Calculations on Sc<sub>2</sub>Pd<sub>2</sub>Sn intermetallic in P4/mbm, No. 127 with PET-OMAD-S (machine-learned potential) yield a K<sub>0</sub> of 105 GPa.
Calculations on gallium substituting for antimony (Ga<sub>Sb</sub>) (4-fold site) in strontium silver bismuth antimonide Sr<sub>2</sub>Ag<sub>4</sub>BiSb<sub>3</sub> in C222, No. 21 (substitution level 1/9) with HSE06 hybrid DFT (remark: doubtful: it includes the strain energy of another functional's geometry) yield a substitution energy E<sub>sub</sub> of 0.4 eV.
With r2SCAN+D3(BJ), we obtain for chlorine substituting for sulfur (Cl<sub>S</sub>) (site 3 of 3) in HfS<sub>3</sub>TeZr in P-3m1, No. 164 (substitution level 1/18) a substitution energy E<sub>sub</sub> of 0.0 eV.
With r2SCAN meta-GGA, we obtain for the aluminum indium oxide Al<sub>3</sub>InO<sub>6</sub> in Cm, No. 8 an effective mass of electrons of 0.36 m_0.
Calculations on a neutral Ge vacancy (site 3 of 4) in Y4Ge7 in P21 (44-atom cell, Y-rich) with SOGGA (remark: doubtful: it includes the strain energy of another functional's geometry) yield a defect formation enthalpy ΔH<sub>f</sub> of -0.6 eV.
With r2SCAN+SOC, we obtain for the (100) face of barium indium germanide Ba<sub>3</sub>In<sub>2</sub>Ge<sub>2</sub> in Immm, No. 71 (slab thickness = 11.2 Å) a density of states within about 0.2 eV of the Fermi energy of 0.980 states/eV per atom.
With r2SCAN meta-GGA, we obtain for the (110) face of Ti<sub>2</sub>Al<sub>3</sub> intermetallic in P4/m, No. 83 (slab thickness = 17.7 Å) a work function of 3.8 eV.
Calculations on iron substituting for cobalt (Fe<sub>Co</sub>) in L12 CoPt<sub>3</sub> (substitution level 1/8) with DFT (PBEsol) yield an a of 3.833 Å, an average distance from the impurity site to the 12 nearest atoms of 2.713 Å and a ΔV/V (per-atom volumes) of 0.252 %.